DFT results

Crystal; System; Method; Remark; Mean distance from Mg to 4 C neighbours (for the defect's Mg) [Å]; Net spin moment [μB]
4H-silicon carbide; Mg(Si)–Ga(Si), 4H host, defect with charge -1 and Cs point-group symmetry; DFT-r2SCAN; the ground state's spin is unsure; 2.097; 2